First-principles data

rev-vdW-DF2 gives the reaction Ta(NH)F2* → TaF2* + NH* on N-terminated ε-TaN(10-11) (remark: the saddle has no imaginary mode on a rigid slab) a Ta-N bond length in the transition state (breaking bond) of 3.10 Å, a net Bader charge of the adsorbate at the transition state of -0.61 e and a ZPE correction to the forward barrier of -0.01 eV.